Computed values

NbNi2Al in P4/mmm; DFT-r2SCAN; out-of-plane (c-axis) ρλ product 12.31 10⁻¹⁶ Ω m²
ZrTi in P-3m1, 2/2 SL; DFT-PBEsol; out-of-plane (c-axis) ρλ product 20.55 10⁻¹⁶ Ω m²
CuNiSb in P4/nmm, on the lattice of RhNiSb; DFT-PBEsol; out-of-plane (c-axis) ρλ product 9.873 10⁻¹⁶ Ω m²
Au4Cu in I4/mmm; DFT-r2SCAN; out-of-plane (c-axis) ρλ product 9.174 10⁻¹⁶ Ω m²
LaNiGe in I4_1md; DFT-r2SCAN; out-of-plane (c-axis) ρλ product 36.02 10⁻¹⁶ Ω m²
SrRu2GeAs in I4mm; DFT-r2SCAN; out-of-plane (c-axis) ρλ product 12.85 10⁻¹⁶ Ω m²
Mg2Pt in I4/mcm, at the lattice parameters of Mg2Ni; DFT-PBEsol; out-of-plane (c-axis) ρλ product 22.46 10⁻¹⁶ Ω m²
CaMg2Pt2 in I4/mmm, at the lattice parameters of CaMg2Au2; DFT-r2SCAN; out-of-plane (c-axis) ρλ product 9.280 10⁻¹⁶ Ω m²
Rh2AlB2 in I4/mmm; DFT-PBEsol; out-of-plane (c-axis) ρλ product 32.70 10⁻¹⁶ Ω m²
CaCdSi in P4/nmm, at the lattice parameters of CaMgSi; DFT-PBEsol; out-of-plane (c-axis) ρλ product 67.40 10⁻¹⁶ Ω m²
CaNi2SiAs in I4mm; DFT-r2SCAN; out-of-plane (c-axis) ρλ product 11.65 10⁻¹⁶ Ω m²
CaAuB in P-6m2, at the lattice parameters of CaIrB; DFT-PBEsol; out-of-plane (c-axis) ρλ product 46.91 10⁻¹⁶ Ω m²
NbSi2C3 in I-4m2; DFT-r2SCAN; out-of-plane (c-axis) ρλ product 33.18 10⁻¹⁶ Ω m²
La2NiZnC in P4/mmm; DFT-r2SCAN; out-of-plane (c-axis) ρλ product 8.252 10⁻¹⁶ Ω m²
HfNi2B2 in I4/mmm; DFT-r2SCAN; out-of-plane (c-axis) ρλ product 6.779 10⁻¹⁶ Ω m²
Ti3InSi2 in P4/mmm; DFT-r2SCAN; out-of-plane (c-axis) ρλ product 33.54 10⁻¹⁶ Ω m²